{"compound": "(111)-oriented cubic Sc₃In surface", "space_group": "#221", "system": "Sc₃In-terminated, with Sc₃In beneath", "method": "r2SCAN", "average surface stress (fxx + fyy)/2 (positive in tension) [N/m]": 0.7}
{"compound": "pyrochlore Bi₂Pt₂O₇", "system": "Hᵢ defect", "method": "r2SCAN with HSE06 band edges", "photoluminescence linewidth at room temperature for recombination of a valence-band hole with the defect in charge state 0 [eV]": 0.30}